{"compound": "tetragonal Ti2NbMoN2", "space_group": "P4mm", "method": "r2SCAN+D3(BJ)", "remark": "doubtful: the cells may differ in a second way, such as a distortion that only some of them made, so their differences needn't come from the stated change", "ΔH_mix relative to TiMoN (P4/nmm) and TiNbN (P4/nmm) [meV per atom]": 40.65}